{"formula": "SnCl2", "sg": "Fm-3m", "xc": "SevenNet-l3i5 (machine-learned potential)", "remark": "doubtful: it includes the strain energy of another functional's geometry", "energy relative to the Pnma structure [meV/atom]": 25.22}
{"formula": "CSe₂ (carbon diselenide)", "sg": "Pa3̄, #205", "xc": "mBEEF", "remark": "doubtful: it includes the strain energy of another functional's geometry", "energy relative to the Pnma structure [meV/atom]": -1.95}